At the transition-state theory on optB88-vdW//r²SCAN+rVV10 level, the reaction Mo(cht)(CO)3 → Mo(cht)(CO)2* + CO (Mo(cht)(CO)3 = tricarbonyl(cycloheptatriene)molybdenum) at a full inhibitor layer of acetylacetone (enol) (bound by Hacac + NH2* → C5H7O2* + NH3; 3.4 per nm²), less one molecule per cell, on amorphous Si$_{3}$N$_{4}$ with surface densities of 4.3 NH$_{2}$ and 4.3 NH per nm² (in-plane cell area 1.16 nm², pressure of the gas 10 Pa) (remark: not checked against measurements; from a constrained structure, not a true saddle; its edge-sharing tetrahedra may be unusually reactive; one patch of a glass that a learned potential made; the slab has a lower form; with estimated vibrations) shows a base-10 logarithm of the unimolecular rate constant from the adsorbed state in s⁻¹ at 250 °C of -16.8.
According to optB88-vdW//rev-vdW-DF2, CH$_{4}$* → CH$_{3}$* + H* on Rh(111) precovered with 4.0 CHC/nm² (slab area 1.01 × 10⁻¹⁴ cm² per cell) (remark: not checked against measurements; the surface itself rearranges; the layer rearranges into a lower form than its reference) has a reaction energy at infinite separation of the adsorbed species of 0.24 eV.
At the r²SCAN-D4//PBE0-D3(BJ) level, the gas-phase reaction InMe2(OiPr) + H2O → InMe(OH)(OiPr) + CH4 (remark: not checked against measurements) shows a reaction enthalpy at 298 K of -61.1 kJ mol⁻¹.
According to DFT-r2SCAN, zinc substituting for hafnium in ZrHfO$_{4}$ (space group #7) (polar orthorhombic, layer-by-layer Hf/Zr ordering on (001), defect charge -2) (remark: such values missed their lab check) has an initial-state O 1s core-level binding energy shift relative to the pristine crystal for an atom 3.2 Å from the defect center of -0.25 eV and an initial-state O 1s core-level binding energy shift relative to the pristine crystal for an atom 3.6 Å from the defect center of -0.28 eV.
At the transition-state theory with Eckart tunneling on ωB97M-V//ωB97X-D3(BJ) level, the gas-phase ligand exchange MoO2I2 + SiH3N(CH3)2 → MoO2(N(CH3)2)I + SiH3I (remark: not checked against measurements) shows a log10 of the per-collision reaction probability at 100 °C in the high-pressure limit of -12.2, a log10 of the per-collision reaction probability at 200 °C in the high-pressure limit of -11.1, a log10 of the per-collision reaction probability at 300 °C in the high-pressure limit of -10.3 and a log10 of the per-collision reaction probability at 400 °C in the high-pressure limit of -9.8.
At the transition-state theory on r²SCAN-D4//PBE0-D3(BJ) level, the gas-phase reaction AlH3 + NH3 → AlH2(NH2) + H2 (remark: not checked against measurements; the barrier from the reactants' complex may be much higher) shows a log10(k′/s⁻¹), with k′ the pseudo-first-order rate constant at 100 Pa co-reactant and 200 °C of 5.3, a log10(k′/s⁻¹), with k′ the pseudo-first-order rate constant at 100 Pa co-reactant and 300 °C of 5.0 and a log10(k′/s⁻¹), with k′ the pseudo-first-order rate constant at 100 Pa co-reactant and 400 °C of 4.8.
According to r²SCAN+rVV10, Hf$_{0.5}$Zr$_{0.5}$O$_{2}$, tetragonal, S.G. P42/nmc, 6.25% of cation sites occupied by Ge (epitaxial constraint: polar phase (111), biaxial strain +3%, orientation of lowest energy for this phase, 1 SQS, Hf$_{15}$Zr$_{15}$Ge$_{2}$O$_{64}$) (remark: the tetragonal cell is distorted, and is tetragonal only on average) has a mean Z* of Ge of 3.91 e, a mean Z* of Hf of 5.22 e, a mean Z* of Zr of 5.31 e and a mean Z* of O of -2.59 e.
At the HSE06//r²SCAN+rVV10 level, surface-fluorinated rutile SnO$_{2}$(110) with F in terminal (4.7 nm⁻²) and bridging (4.7 nm⁻²) sites, plus 2 F in place of each of 1.6 O atoms per nm² (periodic surface cell, 1.29 nm² in area) (remark: a rebuilt layer, which a real surface needn't reach; sensitive to the slab's thickness) shows a vacuum-referenced VBM of the slab's upper half of -10.18 eV and a LUMO level of the upper half of the slab relative to vacuum of -7.29 eV.
According to transition-state theory on ωB97M(2)//PBE0-D3(BJ), the gas-phase reaction Ga(OEt)3 + H2S → Ga(OEt)2(SH) + EtOH (remark: not checked against measurements; the reactants first form a complex; the barrier from the reactants' complex may be much higher) has a log10(k′/s⁻¹), with k′ the pseudo-first-order rate constant at 100 Pa co-reactant and 200 °C of 3.8, a log10(k′/s⁻¹), with k′ the pseudo-first-order rate constant at 100 Pa co-reactant and 300 °C of 3.5 and a log10(k′/s⁻¹), with k′ the pseudo-first-order rate constant at 100 Pa co-reactant and 400 °C of 3.4.
According to ωB97M-V/C-PCM//B3LYP-D4 with no outer waters and a literature proton hydration energy, the aqueous equilibrium [SbCl3(OH)]⁻ + H2O ⇌ [SbCl3(OH)2]²⁻ + H⁺ (remark: the same calculation in ωB97M-V/SMD missed its lab check) has an acid dissociation exponent at 25 °C of 3.8.
At the ωB97M-V/SMD//B3LYP-D4 level, Si nitride Si-N scission by H$_{3}$PO$_{4}$ (Si(NHSiH$_{3}$)$_{3}$-NH$_{2}$ cluster, aqueous phase) (3 additional explicit H₂O, etchant at 1 mol L⁻¹, associative reaction path) (remark: this method missed its lab check) shows a G(product complex) − G(separated reactants) at 25 °C of -79.2 kJ mol⁻¹.
According to HSE06 (partly with r²SCAN force constants) + T-matrix and Boltzmann transport, fluorine substituting for oxygen in wurtzite BeO (charge state +1, free-carrier scattering neglected, defect concentration 1 × 10²⁰ cm⁻³, directionally averaged) (remark: the same calculation in r2SCAN missed its lab check on dopants that give free carriers; the defect's scattering is probably a little low) has a phonon thermal conductivity at 300 K with defect-induced force-constant changes but no mass difference of 261 W/mK.